Task: estimate the HSE06 result for a (100)-oriented surface of Nb₂In₅ (P4/mbm) (10.0 Å thick layer).
Answer: work function 4.00 eV

Task: estimate the r²SCAN result for Ba5In2Sn (Fmmm).
Answer: lattice constant a 12.74 Å, lattice constant b 12.74 Å and lattice constant c 17.54 Å

Task: estimate the HSE06 result for Ge substituting for As in CsMg4P2As (P4/mmm) (1 in 4) (remark: doubtful: it includes the strain energy of another functional's geometry).
Answer: substitution energy 2.33 eV

Task: estimate the PBEsol result for a neutral vacancy on the lead sublattice in PbCd₂STe₂ (P3m1) (24-site supercell, all Δμ = 0 relative to the elemental phases).
Answer: formation energy 1.89 eV

Task: estimate the vdW-DF-C09 result for Pd₂Au₃In₂ (C2/m).
Answer: density of states within about 0.2 eV of the Fermi level 0.300 states/eV per atom

Task: estimate the PBEsol result for a neutral Ni vacancy (site 4 of 4) in Sc3Ni7P4 (C2/m) (28-atom cell).
Answer: density of states within about 0.4 eV of the Fermi level 0.606 states/eV per atom

Q: What does r²SCAN give for a (11-20)-oriented surface of ordered ZnSe₀.₆Te₀.₄ (R3m) (6.2 Å thick layer)?
A: The calculated band gap is 2.20 eV.

Q: What does vdW-DF give for a (100)-oriented surface of La₃NiCu₃ (C2/m) (10.0 Å thick layer)?
A: The density of states within about 0.2 eV of the Fermi level is 0.957 states/eV per atom.

Task: estimate the HISS result for BeCuS₂ (P-4m2).
Answer: density of states within about 0.4 eV of the Fermi level 0.350 states/eV per atom

Task: estimate the BEEF-vdW result for an indium-for-tin substitution in Pd₇Sn (Fm-3m) (1 out of 4).
Answer: substitution energy 0.30 eV

Q: What does HSE06 give for Sr₂Ca₂Mg₂P₂BiSb (Cm)?
A: The density is 3.990 g/cm³, the mean distance to the nearest neighbour is 2.809 Å, the lattice constant a is 16.84 Å, the lattice constant b is 4.440 Å, the lattice constant c is 7.755 Å and the β of the conventional cell is 90.29 °.

Task: estimate the BEEF-vdW result for a lithium-for-copper substitution in YScAgCu (P4mm) (1 out of 8).
Answer: density of states within about 0.4 eV of the Fermi level 0.951 states/eV per atom